{"formula": "(11-20)-oriented CaGaGeH surface", "sg": "P3m1, No. 156", "case": "4.2 Å thick", "xc": "PBE", "electron affinity [eV]": 3.5}
{"formula": "MnFe2Co6Si3", "sg": "I4/mmm", "xc": "PBE", "remark": "doubtful", "density of states within about 0.4 eV of the Fermi level [states/eV per atom]": 0.538, "spin polarisation near the Fermi level [%]": -18.47}
{"formula": "Si3C", "sg": "R3m, No. 160", "xc": "LDA", "density of states within about 0.4 eV of the Fermi level [states/eV per atom]": 0.229}
{"formula": "(11-20)-oriented anti-CdI2-type silver(I) oxide surface", "case": "4.6 Å thick", "xc": "PBEsol", "density of states within about 0.2 eV of the Fermi level [states/eV per atom]": 0.973}
{"formula": "ordered Zr0.25Ti0.75O2", "sg": "Pm, No. 6", "case": "neutral vacancy on the O sublattice (site 8 of 8), 24-atom supercell, referenced to the pure elements", "xc": "MACE-MPA-0 (machine-learned potential)", "remark": "doubtful", "defect formation energy [eV]": 5.3}
{"formula": "ZnNi2O4", "sg": "Fd-3m", "xc": "WC", "remark": "doubtful: it includes the strain energy of another functional's geometry", "energy of formation [eV per atom]": -1.1}
{"formula": "beta-brass (CuZn)", "sg": "Pm-3m, No. 221", "case": "(110) face, 12.4 Å thick", "xc": "PBEsol", "remark": "doubtful", "density of states within about 0.2 eV of the Fermi level [states/eV per atom]": 0.295}
{"formula": "WTa", "sg": "Cmmm, No. 65", "xc": "PBE", "remark": "doubtful: it includes the strain energy of another functional's geometry", "energy of formation [eV per atom]": 0.0}
{"formula": "(0001)-oriented WMo2 surface", "sg": "P-3m1, No. 164", "case": "13.6 Å thick", "xc": "r2SCAN+rVV10", "density of states within about 0.2 eV of the Fermi level [states/eV per atom]": 0.786}
{"formula": "ordered W0.5Mo0.5S2", "sg": "Pm, No. 6", "case": "two-dimensional crystal, 1L", "xc": "PBE+D3(BJ)", "ionization potential [eV]": 5.8}
{"formula": "ordered Al0.5Ga1.5O3", "sg": "R3, No. 146", "xc": "PBEsol", "energy of formation [eV per atom]": -2.2}
{"formula": "cadmium chloride", "sg": "R-3m, No. 166", "case": "two-dimensional crystal, 2-layer", "xc": "rev-vdW-DF2", "cleavage energy [J/m²]": 0.2}
{"formula": "Fe2CoNi", "sg": "I-4m2", "xc": "PBEsol", "energy of formation [eV per atom]": 0.0}
{"formula": "RuCo2NiSi8", "sg": "P4/mmm, No. 123", "xc": "PBEsol", "lattice constant a [Å]": 5.359, "lattice constant c [Å]": 5.507}
{"formula": "Sc4Ir7Si6", "sg": "Im-3m", "case": "neutral Sc-on-Si antisite, 34-atom cell", "xc": "r²SCAN", "mean outward shift of the defect site's first shell of neighbours [Å]": 0.078, "largest shift of a host atom [Å]": 0.376}
{"formula": "(100)-oriented Li3Ga2AlO6 surface", "sg": "C2/m, No. 12", "case": "4.3 Å thick", "xc": "LDA", "ionization potential [eV]": 5.2}
{"formula": "TaNbCN", "sg": "Pmm2, No. 25", "case": "P on the N site (next to 2 Nb and 4 Ta), with 25% phosphorus", "xc": "PBEsol", "lattice constant a [Å]": 3.166, "lattice constant b [Å]": 4.502, "lattice constant c [Å]": 6.460, "mean distance from the doped site to its 6 nearest neighbours [Å]": 2.465, "change in volume per atom [%]": 6.673}
{"formula": "In", "sg": "I4/mmm", "case": "Al substituting for In, 1 in 27", "xc": "PBE", "density of states within about 0.4 eV of the Fermi level [states/eV per atom]": 0.416}
{"formula": "(11-20)-oriented CsCrS2 surface", "sg": "R-3m, No. 166", "case": "5.5 Å thick", "xc": "HSE06", "remark": "doubtful: the run may have ended in a false, metastable or unconverged electronic or spin state", "ionization potential [eV]": 3.7}
{"formula": "Zr2TaC2N", "sg": "I4/mmm, No. 139", "case": "Sn on the Zr site, 1/10 substitution", "xc": "PBEsol", "substitution energy [eV]": 5.6}
{"formula": "PtNiGeSi", "sg": "P21/m, No. 11", "xc": "MACE-MPA-0 (machine-learned potential)", "energy of formation [eV per atom]": -0.5}
{"formula": "TaNb2P3", "sg": "C2", "xc": "r²SCAN", "energy of formation [eV per atom]": -1.1}
{"formula": "(11-20)-oriented β-diniobium nitride surface", "case": "7.8 Å thick", "xc": "PBE", "surface energy [J/m²]": 2.9}
{"formula": "(001)-oriented C49-titanium disilicide surface", "case": "5.3 Å thick", "xc": "PBEsol", "density of states within about 0.2 eV of the Fermi level [states/eV per atom]": 0.513}